Simulation summary

a Ga vacancy near the interface of Al2O3 on GaN(0001), 0.8 Å into the GaN from interface 1, the Ga face, (0001), of GaN against Al2O3, at a site bonded to 3 N + 1 O by hybrid DFT (HSE06) (remark: one site in one model; a metastable level; a broken-symmetry spin state; this method missed its lab check) -> energy of the 0/-1 transition level relative to the valence-band edge of GaN 1.13 eV, (0/-1) charge transition level below the CBM of GaN 2.08 eV, defect level (0/-1) above E_V of a-Al2O3 1.55 eV, E_c − E(0/-1), amorphous Al2O3 3.89 eV
threefold-coordinated N with a dangling bond (bonded to three Ga) near SiO2/GaN interfaces on polar GaN faces, 1.1 Å into the GaN from interface 2, the N face, (000-1), of GaN against SiO2 by hybrid DFT (HSE06) (remark: one site in one model; this method failed its lab check on Si and SiC) -> energy of the 0/-1 transition level relative to the valence-band edge of GaN 1.71 eV